Compound & Symmetry & Case & Theory & Computed bandgap [eV] \\
\hline
In$_4$AsPSb$_2$ & I$\bar{4}$, no. 82 & uniaxial strain ∥ [001]: +1% & DFT-r2SCAN & 0.2 \\
Ga$_3$BP$_4$ & P$\bar{4}$m2, no. 115 & - & DFT-HSE06 & 1.4 \\